PET-OMAD-S (machine-learned potential) predicts that TaNbAl10 [P312, no. 149] (+2.25% biaxial (0001) strain at constant perpendicular cell length) has an E_strain of 11.03 meV atom⁻¹ and a mean in-plane stress σ_∥ (positive = tensile) of 4.747 GPa.